GGA-PBEsol run on (0001) rhombohedral InGaO₃ surface (R3̄), 4.7 Å thick film finished: surface energy γ = 1.3 J/m^2